First-principles data

crystal & space group & case & functional & remark & result \\
\hline
slab of Si(100)-(2×1) with one NH$_{2}$ and one H bonded to every dimer, NH$_{2}$ lining one side of the row and H the other & - & etch step (*Si)2(*SiH)Si(NH2) + HCl(g) → (*Si)2(*SiH)SiCl + NH3(g) (HCl replacing NH2), 1.18 nm² surface cell & RPBE//r2SCAN+rVV10 & not checked against measurements; a proton is already shared or passed in the adsorbed state & binding energy of the reactant to the surface (negative if bound) -0.34 eV \\
amorphous TeO2 & - & reaction Te-O + HF → Te-F + H-O of one molecule with one Te-O bond, at one 2.13 Å bond picked for a low transition state, with the attacked Te bonded to 4 O, and the leaving O to 2 Te at an angle of 112° to the bond & r2SCAN on r2SCAN+rVV10 geometries & the same calculation in r2SCAN+rVV10 missed its lab check on reaction energies; a learned potential made the glass; the molecule splits at another bond first & Δ$_{r}$E relative to the infinitely separated molecule and glass, negative if exoergic -0.61 eV \\
atomic Co incorporated interstitially in a-C:H ([H] = 36 at.%) & - & q = 0, average of the lowest-energy sites of the cells & DFT (r2SCAN) & this method missed its lab check; the glass is a bond-switching model; charge or spin leaves the guest in some cells & separation of the cobalt atom from its closest neighbor 1.73 Å \\
In-Ga-Zn oxide (amorphous, 3:2:1 metal atomic ratio) & - & O atom (neighbours Ga at 1.81 Å (which has 4 O), In at 2.07 Å (5 O), In at 2.13 Å (6 O); 3.73 Å from the defect) at an O vacancy (charge 0; the missing O was bonded to 2 In, 1 Ga and 1 Zn; nearest metals Ga at 1.5 Å, In at 2.1 Å, In at 2.6 Å, Zn at 2.9 Å and Zn at 3.0 Å) & LAK ΔSCF on r2SCAN geometries & not checked against measurements; a learned potential made the glass & oxygen 1s core-level binding energy minus its mean value in the film without defects -0.19 eV \\
copper(I) iodide (CuI) & F-43m & under [100] uniaxial tensile stress & DFT (r2SCAN) & past the first instability in r2SCAN & strain perpendicular to both the pulling direction and [010] at 60% axial extension -10.3 %; strain perpendicular to both the pulling direction and [010] at 62.5% axial extension -10.3 %; strain perpendicular to both the pulling direction and [010] at 65% axial extension -10.3 %; strain perpendicular to both the pulling direction and [010] at 67.5% axial extension -10.4 %; strain perpendicular to both the pulling direction and [010] at 70% axial extension -10.6 % \\
transition state of the gas-phase abstraction Al(N(CH3)2)3 + NH2 → Al(CH3NCH2)(N(CH3)2)2 + NH3 & - & on the doublet potential energy surface & ωB97X-D3(BJ) & - & C···H separation in the bond undergoing cleavage 1.31 Å; bond order (Mayer) of the C–H bond undergoing cleavage 0.60; N-H distance (forming bond) 1.46 Å; Mayer bond order of the forming N-H bond 0.30 \\
gaseous WOCl4(py) & - & name: tetrachlorooxo(pyridine)tungsten & binary-encounter-Bethe (BEB) theory on G0W0 levels//ωB97X-D3(BJ) & not checked against measurements & total ionization cross section at an incident electron energy of 12 eV 0.877 Å²; total ionization cross section at an incident electron energy of 15 eV 4.67 Å²; total ionization cross section at an incident electron energy of 20 eV 12.2 Å²; total ionization cross section at an incident electron energy of 30 eV 22.7 Å²; total ionization cross section at an incident electron energy of 50 eV 31.2 Å²; total ionization cross section at an incident electron energy of 70 eV 32.9 Å² \\
clean GaN(10-10) surface & - & surface Ga atom (bonded to 3 N, and to F of the adsorbate; 0.1 Å below the adsorbate-free surface's top heavy atom; Ga-N 1.83 to 1.93 Å, Ga-adsorbate F 1.98 Å) beside intact adsorbed WF6, adsorbed at an areal density of 1.01/nm² & r2SCAN ΔSCF on r2SCAN+rVV10 geometries & its lab check passed, but had no case like this; partly dissociated, with a bond stretched by over 18% & Ga 2p3/2 binding energy shift relative to the substrate peak 0.52 eV; initial-state component of the Ga 2p3/2 binding energy shift with respect to the substrate line 0.22 eV; final-state component of the Ga 2p3/2 CLS (referenced to the substrate line) 0.30 eV \\